Computed values

Ga₅AlN₆ (P3m1, no. 156); r²SCAN+rVV10 (remark: doubtful: it includes the strain energy of another functional's geometry); E_f -0.90 eV per atom
anatase-type ZrO₂; RPBE (remark: doubtful: it includes the strain energy of another functional's geometry); E_f -3.25 eV per atom [expt.: ZrO2 (monoclinic, P21/c): formation enthalpy -1094.8 kJ/mol (298 K)]
KZnBi (P4/nmm, no. 129); SevenNet-0 (machine-learned potential); E_f -0.30 eV per atom
Sr₂BiNbO₆ (P4/mmm, no. 123); RPBE (remark: doubtful: it includes the strain energy of another functional's geometry); E_f -2.09 eV per atom
AgAl₇ (Pmmm, no. 47); MACE-MPA-0 (machine-learned potential); E_f 0.00 eV per atom
Al₂NP (P3m1, no. 156); PBE+D4; E_f -0.51 eV per atom
Cu3In2AlO6 (C2/m); SevenNet-0 (machine-learned potential); E_f -1.44 eV per atom
Ti₅Fe₄Sb₄ (R3m, no. 160); GGA-PBE; E_f -0.38 eV per atom
Ga₆InSb₇ (R3m, no. 160); GGA-PBE; E_f -0.15 eV per atom
AlB₃N₃As (P3m1, no. 156); PBE+D3(BJ); E_f -0.08 eV per atom
AlB₃N₂P₂ (P6̄m2, no. 187); r²SCAN+rVV10 (remark: doubtful: it includes the strain energy of another functional's geometry); E_f -0.18 eV per atom
Sr₇CaSn₈O₂₄ (Pm3̄m, no. 221); GGA-PBE; E_f -2.16 eV per atom
TiPt₃SSe₇ (Pm, no. 6); r²SCAN+D3(BJ); E_f -0.64 eV per atom
HfZrSi₂O₈ (C222, no. 21); r²SCAN; E_f -3.10 eV per atom
Mg₅ZnO₆ (P3̄m1, no. 164); GGA-PBE (remark: doubtful: it includes the strain energy of another functional's geometry); E_f -2.45 eV per atom
SrCr2Mn2O8 (C2/m); PBE+U; E_f -2.26 eV per atom
ZnSiO₃ (R32, no. 155); MACE-MPA-0 (machine-learned potential); E_f -2.16 eV per atom [expt.: ZnSiO3 (phase not stated): formation enthalpy -1260 kJ/mol (298 K)]
FeSb (P6₃/mmc, no. 194), moments aligned ferromagnetically; r²SCAN (remark: doubtful: it includes the strain energy of another functional's geometry); E_f 0.16 eV per atom [expt.: FeSb (P63/mmc): formation enthalpy -10 kJ/mol (298 K)]
MgGeAs₂ (Pna2₁, no. 33); PET-OMat-S (machine-learned potential); E_f -0.26 eV per atom
CaCuO2 (P4/mmm); r²SCAN; E_f -1.99 eV per atom
Pb₂SnTiS₆ (Amm2, no. 38); GGA-PBEsol; E_f -0.58 eV per atom
Mg₃Hg₅S₇Se (P3m1, no. 156); LAK (remark: doubtful: it includes the strain energy of another functional's geometry); E_f -0.64 eV per atom
ZnHgSTe (R3m, no. 160); GGA-PBEsol; E_f -0.33 eV per atom
Mn₂AlB₂ MAB phase (Cmmm, no. 65); r²SCAN (remark: doubtful: it includes the strain energy of another functional's geometry); E_f -0.35 eV per atom
AgCu₃Ni₂Sn₂ (Amm2, no. 38); GGA-PBEsol (remark: doubtful: it includes the strain energy of another functional's geometry); E_f -0.03 eV per atom
Cr4Pt2B (Fd-3m); GGA-PBE; E_f 0.03 eV per atom
In4GaAsSb4 (R3m); GGA-PBE; E_f -0.13 eV per atom
Sr2TiNbO6 (P4/mmm); GGA-PBEsol; E_f -3.11 eV per atom
InSbSe₂Te (R3m, no. 160); vdW-DF-cx (remark: doubtful: it includes the strain energy of another functional's geometry); E_f -0.29 eV per atom
ScIn₃Ga₂N₆ (Cm, no. 8); LDA (remark: doubtful: it includes the strain energy of another functional's geometry); E_f -0.66 eV per atom
Tb₅Ni₂Bi (I4/mcm, no. 140); GGA-PBE; E_f -0.45 eV per atom
RuPdCo₂Ge₄ (Pm, no. 6); GGA-PBE; E_f -0.24 eV per atom